DFT results

When Bi on Si's site in 4H-SiC in P63mc (4H polytype, hexagonal (h) Si site, charge +1, no free-carrier scattering, 1e20 defects/cm³) is calculated with r2SCAN + T-matrix and Boltzmann transport (remark: this method missed its lab check on dopants that give free carriers; the defect's scattering is probably a little low), the average phonon-defect scattering rate at 2 THz due to force-constant changes only is 0.037 ns⁻¹, the average phonon-defect scattering rate at 3 THz due to force-constant changes only is 0.24 ns⁻¹, the average phonon-defect scattering rate at 4 THz due to force-constant changes only is 1.0 ns⁻¹, the average phonon-defect scattering rate at 6 THz due to force-constant changes only is 11 ns⁻¹, the average phonon-defect scattering rate at 8 THz due to force-constant changes only is 88 ns⁻¹ and the average phonon-defect scattering rate at 12 THz due to force-constant changes only is 33 ns⁻¹.